slab model of the orthorhombic Pca21 Hf0.5Zr0.5O2 (101) surface (free-standing, 8 cation layers), polar axis c, Hf and Zr in alternate planes, with 1 × (O replaced by N on the positive face and H⁺ added on the negative face) per 37 Å² cell by one-shot HSE06 on r²SCAN+rVV10 orbitals and geometries (remark: not checked against measurements; sensitive to the arrangement of H; the k-mesh can miss a band edge) => EA (bulk band edge, positive polar face) 1.46 eV, Eea relative to the bulk conduction-band edge (negatively polarised face) 1.08 eV
non-polar orthorhombic (Pbcn) HfO2 with Al on 6.25% of the cation sites and compensating vacancies on 1.56% of the O sites, with the dopants filling adjacent cation planes in turn, normal to the polar phase's b axis, stress-free, Hf30Al2O63 cell by HSE06 on r²SCAN+rVV10 geometries (remark: not checked against measurements) => HOMO offset relative to the polar orthorhombic Pca2_1 phase, with levels aligned at the anions -0.28 eV, E_CBM − E_CBM(polar Pca21 phase), aligned at the anions -0.18 eV
titanium disilicide (#63) by r²SCAN + defect scattering theory (remark: not checked against measurements) => Δρ0 per at.% excess Ti, Si(4c)-vacancy-compensated, dilute limit, site with NN Si at 2.38 Å 125 uOhm cm, Δρ0 per at.% excess Si, Ti-vacancy-compensated, dilute limit 128 uOhm cm
a 3-layer stack of MoSi2N4 in AbBcBbA BcCaCcB CbBaBbC stacking, sites lettered from the bottom, anions in capitals by DFT-LDA (remark: not checked against measurements) => mean electrostatic potential at the atomic positions in layer 2 referenced to that in layer 1 (bottom layer counted first) 137.7 mV, mean electrostatic potential at the atomic positions in layer 3 referenced to that in layer 2 (bottom layer counted first) -0.8 mV
aqueous cleavage of the In-O bond of In(OH)2(H2O)-OZn(OH)(H2O)2 (a cluster model of an oxide of In, Ga, Zn or Sn, such as IGZO or ITO) by HF with H3O⁺, 3 further explicit waters, etchant at 1 mol/L, its parts already together, a path on which the metal first binds the new group by ωB97M-V/C-PCM//B3LYP-D4 (remark: this method missed its lab check; includes the metal's uptake of water; the metal may hold too few waters; forms with a further bridge, which can be much lower, were left out) => G_rel of the reactant complex (RC) at 25 °C, with the infinitely separated reactants set to zero -123.2 kJ mol⁻¹, free energy of the In–F bond-forming transition state TS1 relative to the isolated reactants at 25 °C -83.1 kJ mol⁻¹, Gibbs free energy of the first intermediate (bond intact, new non-water ligand on the metal) relative to the separated reactants at 25 °C -129.3 kJ mol⁻¹, relative Gibbs energy of TS2 (2 H transfers, 25 °C, separated reactants = 0) -80.3 kJ mol⁻¹, free energy of intermediate 2, with the bond unbroken and a new non-aqua ligand on the metal centre, relative to the isolated reactants at 25 °C -75.9 kJ mol⁻¹, relative free energy of the product complex (PC) at 25 °C, with the sum of the isolated reactants set to zero -101.7 kJ mol⁻¹
gas-phase reaction Mo(NEt2)6 + NH3 → Mo(NH2)(NEt2)5 + HNEt2 by ωB97M(2)//PBE0-D3(BJ) (remark: not checked against measurements; a species has a lower, rearranged form) => ΔH_rxn at 298 K -8.0 kJ mol⁻¹
the gas-phase ion-pair formation e⁻ + Mo(O)MeCl → Mo(O)Me⁺ + Cl⁻ + e⁻ by B2GP-PLYP-D3(BJ)//ωB97X-D3(BJ) (remark: not checked against measurements) => 0 K thermochemical limit for the reaction 8.62 eV
the gas-phase reaction AlH2(OH) → AlH2 + OH by CCSD(T)//PBE0-D3(BJ) (remark: not checked against measurements) => BDE at 298 K 543.6 kJ mol⁻¹